PdIn2Br4Cl2 (space group I4/mmm, no. 139) by LDA (remark: doubtful: it includes the strain energy of another functional's geometry) -> formation energy -0.7 eV atom⁻¹
Mg2Sc2Li (space group I4/mmm, no. 139), +2% biaxial strain in the (100) plane by GGA-PBEsol -> N(E) within ~0.2 eV of E_F 1.065 states/eV per atom, E_strain 3.294 meV per atom, mean biaxial stress (tension positive) 1.207 GPa
C2H9N4O4Sb (space group Cc) by rVV10 -> electron effective mass 1.86 m_e
CrPt5 (space group Pm), +1.2% uniaxial strain along [010] by GGA-PBEsol -> volume 15 A^3/atom
Be2F3I (space group Cm, no. 8), +1% uniaxial strain along [010] by rev-vdW-DF2 -> E_strain 0.482 meV per atom, σ_uniaxial (tensile > 0) 1.020 GPa
P8Se11S (space group P1, no. 1) by HSE06+D3(BJ) -> computed band-gap energy 2.6 eV
LaTlSeTe (space group R3m, no. 160) by r²SCAN -> elastic tensor component C13 22.26 GPa, elastic tensor component C33 45.04 GPa, elastic tensor component C44 21.05 GPa, Poisson's ratio (Voigt–Reuss–Hill average) 0.267, longitudinal wave speed c_L in a polycrystal 2.953 km/s, transverse wave speed c_T in a polycrystalline solid 1.666 km/s
Bi2Sn3P6 (space group R3m, no. 160) by GGA-PBEsol -> volume 22 A^3/atom